Calculated properties

compound, space group, case, method, result
ZnRu₄Ti₃, R3̄m, "(0001) face, terminated by half a layer of Zn over Ru", DFT-r2SCAN, outward shift δz of outer Zn atoms with respect to mid-slab -0.06 angstrom
Ca₂AtCl₃, C2/m, -, r2SCAN+rVV10, distance between the nearest calcium and chlorine atoms 2.72 angstrom; distance between the nearest calcium and astatine atoms 3.19 angstrom
SiSe₂, P2₁/c, "B at the Si position (B_{Si}), Wyckoff 4e, x = 0.36, y = 0.2, z = 0.36", r2SCAN+rVV10 with HSE06 band edges, acceptor ionization energy (0/−1) 1.09 eV; (0/−1) CTL below the CBM 2.16 eV
Al₂Se₃, P3m1, -, r2SCAN+rVV10, exfoliation energy per unit area 22.0 meV/Å^2; exfoliation energy 54 meV atom⁻¹; interlayer binding energy for an energetically more favourable stacking 22.5 meV/Å^2; vacuum potential jump across the isolated layer 1.94 eV